Calculated properties

formula; symmetry; system; experiment; functional; remark; surface energy σ [J/m²]
bct elemental tin (001); I4/mmm, tetragonal; thickness t = 11.8 Å; Sn (I41/amd): mean surface energy 0.685 J/m² (at the melting point); optB86b-vdW; doubtful: it includes the strain energy of another functional's geometry; 0.54